Calculated properties

compound & space group & system & theory & DOS within ~0.2 eV of EF [states/eV per atom] \\
\hline
V₈Ir(110) surface & I4/mmm & t_film = 18.8 Å & optPBE-vdW & 1.133 \\